Q: What does HSE give for RaSi6N8 (space group Imm2, #44)?
A: The calculated smallest direct band-gap energy E_g,dir is 4.95 eV, the calculated SOC-corrected band gap is 4.57 eV and the calculated minimum vertical band gap in the presence of SOC is 4.95 eV.